We ran r2SCAN meta-GGA on tetragonal Cu4Au3Ge in P4/mmm, tetragonal and found that its first-neighbor distance r(Cu–Cu) is 2.60 Å, its minimum Cu–Ge interatomic distance is 2.61 Å and its minimum Cu–Au interatomic distance is 2.67 Å.
We ran r2SCAN meta-GGA on monoclinic Sc3CuGe3 in C2/m, monoclinic and found that its minimum Cu–Ge interatomic distance is 2.38 Å, its first-neighbor distance r(Ge–Ge) is 2.56 Å and its minimum Sc–Ge interatomic distance is 2.74 Å.
We ran r2SCAN+U on monoclinic Rb2PuO2F4 in C2/m, monoclinic and found that its minimum Pu–O interatomic distance is 1.76 Å, its minimum Pu–F interatomic distance is 2.21 Å and its minimum Rb–F interatomic distance is 2.86 Å.
When cubic CeNi2 in Fd-3m, cubic is calculated with r2SCAN meta-GGA, the first-neighbor distance r(Ni–Ni) is 2.52 Å and the minimum Ce–Ni interatomic distance is 2.95 Å.
When orthorhombic YNiSn3 in Pbcm, orthorhombic is calculated with r2SCAN meta-GGA, the minimum Ni–Sn interatomic distance is 2.60 Å, the first-neighbor distance r(Sn–Sn) is 2.98 Å and the minimum Y–Sn interatomic distance is 3.16 Å.
We ran r2SCAN meta-GGA on cubic Y6In2CO in Fm-3m, cubic and found that its minimum Y–C interatomic distance is 2.41 Å, its minimum Y–O interatomic distance is 2.43 Å and its minimum Y–In interatomic distance is 3.42 Å.
We ran r2SCAN meta-GGA on cubic Ra2PdAmO6 in Fm-3m, cubic and found that its minimum Pd–O interatomic distance is 2.06 Å, its minimum Am–O interatomic distance is 2.17 Å and its minimum Ra–O interatomic distance is 2.99 Å.
When cubic NiPdCuAl in F-43m, cubic is calculated with r2SCAN meta-GGA, the minimum Ni–Al interatomic distance is 2.53 Å, the minimum Ni–Cu interatomic distance is 2.53 Å and the minimum Pd–Cu interatomic distance is 2.53 Å.
We ran r2SCAN+rVV10 on BiAuSe2 in R-3m and found that its minimum Au–Se interatomic distance is 2.38 Å and its minimum Bi–Se interatomic distance is 2.93 Å.
We ran r2SCAN+rVV10 on monoclinic C8H20N2O9 in C2/c, monoclinic and found that its minimum H–O interatomic distance is 0.98 Å, its minimum H–N interatomic distance is 1.03 Å, its minimum C–H interatomic distance is 1.09 Å and its minimum C–O interatomic distance is 1.21 Å.
When CaSbF5 in C2/c is calculated with r2SCAN meta-GGA, the minimum Sb–F interatomic distance is 1.98 Å and the minimum Ca–F interatomic distance is 2.17 Å.
When HfTaAl4 in F-43m is calculated with r2SCAN meta-GGA, the first-neighbor distance r(Al–Al) is 2.58 Å, the minimum Hf–Al interatomic distance is 3.03 Å and the minimum Ta–Al interatomic distance is 3.03 Å.
We ran r2SCAN+U on tetragonal Fr2V3O8 in P4bm, tetragonal and found that its minimum V–O interatomic distance is 1.60 Å and its minimum Fr–O interatomic distance is 3.01 Å.
We ran r2SCAN meta-GGA on Pd3CuAu2 in Cmmm and found that its minimum Pd–Cu interatomic distance is 2.65 Å, its minimum Pd–Au interatomic distance is 2.71 Å and its first-neighbor distance r(Au–Au) is 2.80 Å.
When trigonal CsMgMoCl6 in P312, trigonal is calculated with r2SCAN+U+rVV10, the minimum Mo–Cl interatomic distance is 2.47 Å, the minimum Mg–Cl interatomic distance is 2.50 Å and the minimum Cs–Cl interatomic distance is 3.42 Å.
When triclinic Na2Mn3O7 in P-1, triclinic is calculated with r2SCAN+U, the minimum Mn–O interatomic distance is 1.83 Å and the minimum Na–O interatomic distance is 2.21 Å.